{"compound": "amorphous O66.67Si33.33", "system": "fluorine replacing oxygen, site average", "method": "DFT-HSE06", "remark": "this method failed its lab check; a learned potential made the glass; HSE06 spreads holes too much in silica", "transition level above valence band (+1/0) [eV]": 4.73, "transition level below conduction band (+1/0) [eV]": 2.76, "transition level above valence band (0/-1) [eV]": 5.06, "transition level below conduction band (0/-1) [eV]": 2.43, "transition level above valence band (+1/-1) [eV]": 4.89, "transition level below conduction band (+1/-1) [eV]": 2.60}
{"compound": "amorphous Al40O60", "system": "rhenium replacing aluminum, site average", "method": "DFT-r2SCAN", "remark": "the same calculation in HSE06 failed its lab check; a learned potential made the glass", "transition level above valence band (+3/+2) [eV]": 0.11, "transition level above valence band (+2/+1) [eV]": 1.15, "transition level above valence band (+1/0) [eV]": 2.74, "transition level above valence band (0/-1) [eV]": 3.53}
{"compound": "amorphous Zr2Al2O7", "system": "interstitial Na, mean over sites", "method": "DFT-HSE06", "remark": "this method failed its lab check; a learned potential made the glass; the carrier often lies away from the defect", "transition level above valence band (+1/0) [eV]": 4.49, "transition level below conduction band (+1/0) [eV]": 0.79}
{"compound": "amorphous Ga2O3", "system": "P on Ga's site, mean over sites", "method": "DFT-HSE06", "remark": "this method failed its lab check; a learned potential made the glass; often metastable", "transition level above valence band (0/-1) [eV]": 4.80, "transition level below conduction band (0/-1) [eV]": -1.04}
{"compound": "amorphous O66.67Zr33.33", "system": "iodine replacing oxygen, site average", "method": "DFT-r2SCAN", "remark": "the same calculation in HSE06 failed its lab check; a learned potential made the glass", "transition level above valence band (+1/0) [eV]": 3.52, "transition level above valence band (0/-1) [eV]": 3.76, "transition level above valence band (+1/-1) [eV]": 3.64}
{"compound": "non-crystalline In0.1429Ga0.1429Zn0.1429O0.5714", "system": "interstitial carbon, mean over sites", "method": "DFT-HSE06", "remark": "this method failed its lab check; a learned potential made the glass; only 2 of 6 sites gave a value", "transition level above valence band (+2/+1) [eV]": 3.02, "transition level below conduction band (+2/+1) [eV]": -0.42, "transition level above valence band (+1/0) [eV]": 2.30, "transition level below conduction band (+1/0) [eV]": 0.30, "transition level above valence band (0/-1) [eV]": 3.63, "transition level below conduction band (0/-1) [eV]": -0.89}
{"compound": "amorphous N40O20Si40", "system": "tantalum replacing silicon, site average", "method": "DFT-HSE06", "remark": "this method failed its lab check in oxides; a learned potential made the glass", "transition level above valence band (+1/0) [eV]": 2.47, "transition level below conduction band (+1/0) [eV]": 2.21, "transition level above valence band (0/-1) [eV]": 3.19, "transition level below conduction band (0/-1) [eV]": 1.49, "transition level above valence band (+1/-1) [eV]": 2.83, "transition level below conduction band (+1/-1) [eV]": 1.85}
{"compound": "amorphous O60Y40", "system": "silicon replacing oxygen, site average", "method": "DFT-HSE06", "remark": "this method failed its lab check; a learned potential made the glass", "transition level above valence band (+2/+1) [eV]": 3.71, "transition level below conduction band (+2/+1) [eV]": 1.49, "transition level above valence band (+1/0) [eV]": 3.30, "transition level below conduction band (+1/0) [eV]": 1.89, "transition level above valence band (0/-1) [eV]": 4.22, "transition level below conduction band (0/-1) [eV]": 0.98}
{"compound": "amorphous La2O3", "system": "Au on La's site, mean over sites", "method": "DFT-HSE06", "remark": "this method failed its lab check; a learned potential made the glass", "transition level above valence band (0/-2) [eV]": 1.68, "transition level below conduction band (0/-2) [eV]": 3.07}
{"compound": "amorphous Al50N50", "system": "aluminum self-interstitial, site average", "method": "DFT-HSE06", "remark": "this method failed its lab check in oxides; a learned potential made the glass; the carrier often lies away from the defect", "transition level above valence band (+3/+1) [eV]": 2.06, "transition level below conduction band (+3/+1) [eV]": 1.46}
{"compound": "amorphous Nb2O5", "system": "Zr on Nb's site, mean over sites", "method": "DFT-HSE06", "remark": "this method failed its lab check; a learned potential made the glass; the carrier often lies away from the defect", "transition level above valence band (-1/-2) [eV]": 3.93, "transition level below conduction band (-1/-2) [eV]": 0.38}
{"compound": "amorphous Si0.4286N0.5714", "system": "nickel interstitial, site average", "method": "DFT-HSE06", "remark": "this method failed its lab check in oxides; a learned potential made the glass", "transition level above valence band (+2/+1) [eV]": 0.94, "transition level below conduction band (+2/+1) [eV]": 3.27, "transition level above valence band (+1/0) [eV]": 2.51, "transition level below conduction band (+1/0) [eV]": 1.70}
{"compound": "amorphous O71.43Ta28.57", "system": "beryllium replacing tantalum, site average", "method": "DFT-r2SCAN", "remark": "the same calculation in HSE06 failed its lab check; a learned potential made the glass", "transition level above valence band (-1/-2) [eV]": 1.75, "transition level above valence band (-2/-3) [eV]": 0.78, "transition level above valence band (-1/-3) [eV]": 1.26}
{"compound": "amorphous Al25Hf12.5O62.5", "system": "titanium replacing hafnium, site average", "method": "DFT-HSE06", "remark": "this method failed its lab check; a learned potential made the glass", "transition level above valence band (0/-1) [eV]": 3.71, "transition level below conduction band (0/-1) [eV]": 2.02, "transition level above valence band (-1/-2) [eV]": 5.26, "transition level below conduction band (-1/-2) [eV]": 0.47}
{"compound": "amorphous Hf33.33O66.67", "system": "selenium replacing oxygen, site average", "method": "DFT-r2SCAN", "remark": "the same calculation in HSE06 failed its lab check; a learned potential made the glass", "transition level above valence band (+2/+1) [eV]": 2.16, "transition level above valence band (+1/0) [eV]": 1.21, "transition level above valence band (0/-1) [eV]": 4.07, "transition level above valence band (+2/0) [eV]": 1.68}
{"compound": "amorphous Al28.57Mg14.29O57.14", "system": "carbon interstitial, site average", "method": "DFT-HSE06", "remark": "this method failed its lab check; a learned potential made the glass", "transition level above valence band (0/-1) [eV]": 3.49, "transition level below conduction band (0/-1) [eV]": 1.68, "transition level above valence band (-1/-2) [eV]": 4.37, "transition level below conduction band (-1/-2) [eV]": 0.81, "transition level above valence band (-2/-3) [eV]": 4.21, "transition level below conduction band (-2/-3) [eV]": 0.96}